compound & space group & system & functional & remark & result \\
\hline
elementary step CH3CH2CHC* + * → CH3CHCHC* + H* on Ir(211) & - & - & rev-vdW-DF2 & this method missed its lab check & activation energy from the adsorbed reactant 0.55 eV \\
the reaction CHCHCHCHC* → CHCCHCHC* + H* on Ni(111) & - & - & harmonic transition-state theory on r2SCAN+rVV10//rev-vdW-DF2 & the same calculation in rev-vdW-DF2 missed its lab check on barriers & log10 of the forward rate constant in s⁻¹ at 200 °C 4.2; log10 of the forward rate constant in s⁻¹ at 300 °C 5.8; log10 of the forward rate constant in s⁻¹ at 400 °C 7.0; lg(k_rev/s⁻¹) at 300 °C, site-normalised, unit coverages 3.9 \\
wurtzite AlN & P63mc & B on Al's site next to interstitial N, in its lowest form at each charge & DFT (r2SCAN) & not checked against measurements & algebraically smallest eigenvalue of Pij, the elastic dipole tensor, in the 0 charge state (positive if the crystal expands) -6.5 eV; P2 (q = 0), elastic dipole tensor eigenvalue with P1 ≤ P2 ≤ P3 (positive for expansion) -5.2 eV; highest principal component of the elastic dipole tensor, P_max (charge state 0, positive for expansion of the host) 13.3 eV \\
the aqueous cleavage of the Si-O bond of Si(OH)2F-OSiH3 (a cluster model of SiO2) by acid hydrolysis with H3O⁺ & - & 4 further explicit waters, etchant at 1 mol/L, associative path & r2SCAN-D4/SMD//B3LYP-D4 & this method missed its lab check; probably too high, as the hydronium must stay beside the bond & Gibbs free energy of the reactant complex relative to the separated reactants at 25 °C 14.4 kJ mol⁻¹; free energy of the Si–O bond-forming transition state TS1 relative to the isolated reactants at 25 °C 51.7 kJ mol⁻¹; Gibbs free energy of the first intermediate (adduct) relative to the separated reactants at 25 °C 40.9 kJ mol⁻¹; Gibbs energy ΔG of the 2nd intermediate (addition complex) relative to the infinitely separated reactants at 25 °C 56.5 kJ mol⁻¹; Gibbs free energy of TS3 (H transfer) relative to the separated reactants at 25 °C 61.7 kJ mol⁻¹; Int3 adduct free energy vs. free reactants (25 °C) 61.0 kJ mol⁻¹ \\
the reaction Al(CH3)Cl* → Al(CH3)* + Cl* on Rh(111) & - & - & RPBE//rev-vdW-DF2 & the saddle is mainly another motion than the bond's breaking & activation energy from the adsorbed reactant 0.19 eV \\
substitutional silver on an hafnium site in a-Hf41Si11N48 & - & mean over sites & DFT (r2SCAN) & not checked against measurements; a learned potential made the glass; some hops end in hardly any well; some hops differ from the host atom's; sites were chosen for an easy hop of the host's atom & difference in vacancy-mediated diffusion activation energy from Hf self-diffusion, taken as barrier difference less vacancy binding energy -1.09 eV \\
gaseous nPrCHO & - & name: butanal & ωB97M-V//ωB97X-D3(BJ) & - & vertical ionization energy 9.91 eV; adiabatic ionization energy 9.70 eV \\
amorphous InGaO_x (In/Ga = 3/1) & - & O atom (bonded to 4 In at 2.12 to 2.34 Å), defect-free, quenched sample 1 & DFT (r2SCAN) & such values missed their lab check; a learned potential made the glass & ¹⁷O quadrupole coupling C_Q (eQV_zz/h) 2.06 MHz; ηQ 0.52 \\
gallium mononitride & - & Co_{i}, charge +1, spin 1, about C3v symmetry, nucleus: Ga with 4 N at 1.86 to 2.06 Å and 1 Co at 2.26 Å, 2.26 Å from the atom with the most spin, mean of 3 alike & r2SCAN on HSE06 geometries & - & nuclear quadrupole coupling constant (NQCC) of gallium-69 -47.9 MHz; atomic spin population (Voronoi partitioning) -0.006 electrons \\
organosilicate glass (SiCOH) with two methyl groups to three Si (modelled as Si27C18O45H54) & - & reaction Si-O + HF → Si-F + H-O of one molecule with one Si-O bond, at one 1.61 Å bond picked as typical, with the attacked Si bonded to 4 O, and the leaving O to 2 Si at an angle of 145° to the bond, in the product & r2SCAN+rVV10 & the glass is a bond-switching model & QTAIM charge of the attacked Si center 3.27 e; Bader charge on the leaving O atom -1.46 e; Bader effective charge of the F atom originating from the molecule -0.86 e; Bader effective charge of the H atom that undergoes transfer 0.65 e \\
amorphous In-Zn oxide (In:Zn = 1:3) & - & O atom (neighbours Zn at 1.94 Å (which has 4 O), Zn at 1.98 Å (4 O), Zn at 1.99 Å (5 O), Zn at 2.15 Å (4 O); 3.55 Å from the defect) at an O vacancy (charge 0; the missing O was bonded to 4 Zn; nearest metals Zn at 1.5 Å, Zn at 1.9 Å, Zn at 2.2 Å, Zn at 2.3 Å and Zn at 3.3 Å), 1 eV broadening, energy scale calibrated to ZnO's measured peak & LAK with a full core hole on r2SCAN geometries & such values missed their lab check; a learned potential made the glass; includes a lasting rearrangement of the glass & oxygen K-edge photoabsorption onset (defined by σ reaching 0.25 Mb) 531.73 eV; O K-edge XAS centroid (528–548 eV) 538.33 eV; O K-edge XAS peak position (1st of 3 peaks) 534.1 eV; energy of the 2nd of 3 maxima in the oxygen K-edge X-ray absorption spectrum 537.3 eV; E_peak (O K-edge absorption, peak 3 of 3) 544.6 eV \\
freestanding (101)-oriented rutile TiO2 (P42/mnm) film 6 cation layers thick & - & bare & r2SCAN+rVV10 & this method missed its lab check & relative change in interlayer spacing from the bulk value for cation layers 1 and 2 (layer 1 at the surface, mean of the two faces) -5.3 %; relative change in interlayer spacing from the bulk value for cation layers 2 and 3 (layer 1 at the surface, mean of the two faces) 3.3 %; relative change in interlayer spacing from the bulk value for cation layers 3 and 4 (layer 1 at the surface, mean of the two faces) -2.4 % \\
F at an interstitial site in low-density amorphous InGaZnO4, ρ = 5.24 g cm⁻³ & - & at a site where it rests at charge -1 as a fluoride ion, with F bonded to Ga at 2.11 Å, In at 2.17 Å, In at 2.25 Å, Fermi level at the conduction band minimum, against ½F2 & HISS & a learned potential made the glass; not checked against measurements; one site in one model & E^f (q = -1) -3.36 eV \\
otherwise clean Ge0.875Sn0.125(001)-(2×1) coherently strained to Ge (−1.9% strain) & - & reaction H* + H* → H2(g) (recombinative desorption) at neighbouring atoms of two dimers in one row (Ge-H and Ge-H), 2.56 nm² cell & transition-state theory on r2SCAN+rVV10 & this method missed its lab check on barriers; a state with two lone dangling bonds may have a lower, spin-polarized form; one random arrangement of the alloy & log10 of the rate coefficient for crossing the barrier, in s⁻¹, at 300 °C 1.7; log10 of the rate coefficient for crossing the barrier, in s⁻¹, at 400 °C 3.4; log10 of the rate coefficient for crossing the barrier, in s⁻¹, at 500 °C 4.6 \\
Si2N2O & Cmc21 & Mn on Si's site, in its lowest form at each charge & DFT (r2SCAN) & not checked against measurements & relaxation volume for q = -1, EF at the VBM 10.6 Å³; relaxation volume ΔV_rel of the -1 charge state, Fermi energy at the conduction band edge 0.0 Å³ \\
adsorbate-free Si(001)-(2×1) with one As atom immediately below the reaction site & - & reaction PH3(g) → PH2* + H* (dissociative adsorption) at the two atoms of one dimer (bare Si and bare Si), 2.36 nm² cell & transition-state theory on RPBE//r2SCAN+rVV10 & r2SCAN+rVV10 missed its lab check on barriers & log10 of the gas-surface reaction rate in s⁻¹ per free site at a reactant gas pressure of 1 Torr and 400 °C 1.3; log10 of the gas-surface reaction rate in s⁻¹ per free site at a reactant gas pressure of 1 Torr and 600 °C 1.5; log10 of the gas-surface reaction rate in s⁻¹ per free site at a reactant gas pressure of 1 Torr and 800 °C 1.7; log10 of the gas-surface reaction rate in s⁻¹ per free site at a reactant gas pressure of 1 Torr and 1000 °C 1.9; log10(k/s⁻¹) from the adsorbed state at 400 °C 7.7; log10(k/s⁻¹) from the adsorbed state at 600 °C 8.8 \\
a 3-layer stack of MoSe2 in AbA BcB AbA stacking & - & sites lettered from the bottom, anions in capitals, doped by two symmetric gates, carriers at 300 K, atoms held fixed & DFT (LDA) & not checked against measurements & fraction of the 2DEG in layer 1 from the bottom at sheet density ns = 1×10¹³ cm⁻² 0.30; fraction of the 2DEG in layer 2 from the bottom at sheet density ns = 1×10¹³ cm⁻² 0.39; fraction of the 2DEG in layer 3 from the bottom at sheet density ns = 1×10¹³ cm⁻² 0.30; fraction of the 2DEG in layer 1 from the bottom at sheet density ns = 3×10¹³ cm⁻² 0.32; fraction of the 2DEG in layer 2 from the bottom at sheet density ns = 3×10¹³ cm⁻² 0.37; fraction of the 2DEG in layer 3 from the bottom at sheet density ns = 3×10¹³ cm⁻² 0.32 \\
dissociative ionization of gaseous SiCl2Br into SiCl2 + Br⁺ + 2 e⁻ by electron impact & - & - & B2GP-PLYP-D3(BJ)//ωB97X-D3(BJ) & not checked against measurements & thermochemical threshold Eth(0 K) 13.84 eV \\
neutral Rb atom interacting with a neutral Sn atom in vacuum & - & lowest electronic state found, head-on collision, by centre-of-mass energy & scalar-relativistic CCSD(T) & not checked against measurements & classical turning point at 1 eV 2.447 Å; classical turning point at 3 eV 2.225 Å; classical turning point at 10 eV 1.870 Å; classical turning point at 30 eV 1.548 Å; classical turning point at 100 eV 1.210 Å; classical turning point at 300 eV 0.937 Å \\
amorphous In-Ga-Zn-O (In:Ga:Zn = 3:1:2) & - & Ga atom (bonded to 4 O; 3.84 Å from the defect) at interstitial H (charge +1; as a hydroxyl; nearest metals Zn at 2.5 Å, In at 2.5 Å, Zn at 2.7 Å, In at 2.8 Å and Ga at 3.5 Å) & LAK on r2SCAN geometries & such values missed their lab check; a learned potential made the glass; includes a lasting rearrangement of the glass & ⁷¹Ga NMR quadrupolar coupling parameter C_Q -18.6 MHz \\
GaAu & Pnma, No. 62 & r2SCAN structure, axes b < a < c & hybrid DFT (HSE06) & - & areal ballistic conductance for transport normal to the (001) plane 0.426 ×10¹⁵ S/m²; areal ballistic conductance for transport normal to the (100) plane 0.667 ×10¹⁵ S/m²; areal ballistic conductance for transport normal to the (010) plane 0.499 ×10¹⁵ S/m²; areal ballistic conductance for transport normal to the (110) plane 0.575 ×10¹⁵ S/m²; areal ballistic conductance for transport normal to the (101) plane 0.595 ×10¹⁵ S/m²; areal ballistic conductance for transport normal to the (011) plane 0.504 ×10¹⁵ S/m² \\
F in place of O in the a-HfO2 stack between W(110) electrodes, with an added 6.2 O/nm² & - & 9.5 Å from the electrode's outer plane at interface 1, in the amorphous HfO2, at a site bonded to 4 Hf, 8.8×10¹³ per cm² & DFT (r2SCAN) & one site in one model & Bader electrons gained by the electrode from the defect 0.40; atoms-in-molecules (AIM) net charge on the fluorine atom -0.81 e; F–Hf bond length, the shortest bond of the F atom 2.2 Å \\
NbCl5 adsorbed on Si-terminated NbSi2(10-12) & - & - & rev-vdW-DF2 & - & nearest surface Si distance from adsorbate Nb 2.56 Å; shortest Nb_ads–Nb_surf distance 3.34 Å; nearest surface Si distance from adsorbate Cl 2.18 Å; nearest surface Nb distance from adsorbate Cl 2.50 Å; length of the longest Nb-Cl bond within the adsorbed species 2.77 Å \\
amorphous GaZnO_x (Ga/Zn = 5/1) & - & O atom (bonded to 3 Ga at 1.84 to 2.02 Å), defect-free, quenched sample 2 & LAK on r2SCAN geometries & such values missed their lab check; a learned potential made the glass & ¹⁷O quadrupole coupling C_Q (eQV_zz/h) 5.20 MHz \\
elemental silicon & - & B_{Si}–Pt_{Si} center, charge 0, spin 1/2, about C3v symmetry, nucleus: Si with 3 Si at 2.37 to 2.39 Å and 1 Pt at 2.38 Å, 3.9 Å from the atom with the most spin, mean of 3 alike & r2SCAN on HSE06 geometries & - & atomic spin population (Voronoi partitioning) 0.036 electrons \\
dissociative ionization of gaseous Ni(PF3) by electron impact yielding Ni⁺ + PF3 + 2 e⁻ & - & - & B2GP-PLYP-D3(BJ)//ωB97X-D3(BJ) & not checked against measurements & thermochemical threshold Eth(0 K) 10.09 eV \\
a 2-atom Pt cluster on bare α-Al2O3(0001) & - & unreacted with the surface & HSE06+D3(BJ)//r2SCAN+rVV10 & the same calculation in r2SCAN+rVV10 missed its lab check; the flat form isn't level & energy of the heaped or upright form less the flat-lying form 0.70 eV \\
amorphous SiO2 surface with OH at an areal density of 4.1 nm⁻² & - & C atom (in a molecule with no bond to the surface; bonded to 3 C and Hf; one of 2 alike) of intact adsorbed Hf(MeCp)2Me(OMe), coverage 0.69 per nm² & HSE06 ΔSCF on r2SCAN+rVV10 geometries & its lab check passed, but had no case like this; one small patch, and a learned potential made the glass; the surface is metastable, as it has a lower form & C 1s BE (vs. E_vac of the adsorbate-free surface, one-point calibration to experiment) 290.31 eV \\
monoclinic zirconium(IV) oxide & P21/c, No. 14 & As_{O}, charge 0, spin 1/2, on the O site with 3 Zr at a mean 2.09 Å, about C1 symmetry, nucleus: O with 3 Zr at 2.03 to 2.29 Å, 2.62 Å from the atom with the most spin & DD-PBE0 on HSE06 geometries & this charge is never the stable one & isotropic hyperfine parameter a for ¹⁷O -20.5 MHz; axial component of the ¹⁷O hyperfine tensor, (A∥ − A_iso)/2 -11.8 MHz; quadrupolar coupling constant χ of oxygen-17 -0.51 MHz; atomic spin population (Voronoi partitioning) 0.076 electrons \\
the aqueous cleavage of the Si-O bond of SiH(OSiH3)2-OSiH3 (a cluster model of hydrogen silsesquioxane) by HF with H3O⁺ & - & 3 further explicit waters, etchant at 1 mol/L, its parts already together, associative path & r2SCAN-D4/SMD//B3LYP-D4 & this method missed its lab check; in ωB97M-V/SMD it lies below a neighboring minimum, so is no barrier from that side & Gibbs free energy of TS2 (Si–O bond cleavage) relative to the separated reactants at 25 °C 56.7 kJ mol⁻¹ \\
H-terminated Si0.5Ge0.5(100)-(2×1) (one H per dimer atom) & - & F atom (in C2H2F3O2; bonded to C; one of 3 alike) of reacted CF3COOH (turned into C2H2F3O2 (with H from the slab, on Si)), coverage 0.82 per nm² & r2SCAN ΔSCF on r2SCAN+rVV10 geometries & not checked against measurements; one random arrangement of the alloy; other products may be lower & F 1s binding energy shift relative to F bonded to C in gas-phase CF3COOH -1.62 eV; initial-state contribution to the F 1s core-level shift relative to F bonded to C in gas-phase CF3COOH -0.43 eV; final-state contribution to the F 1s core-level shift relative to F bonded to C in gas-phase CF3COOH -1.19 eV \\
aluminium & - & Fe_{Al} & RPBE & the same calculation in PBEsol missed its lab check & trace of the relaxation volume tensor -11.6 Å³; formation energy sensitivity to equibiaxial tensile strain in the (111) plane, ∂E_form/∂ε 59 meV/%; ∂E_form/∂ε for [100] uniaxial loading with free lateral relaxation, tensile strain positive 16 meV/% \\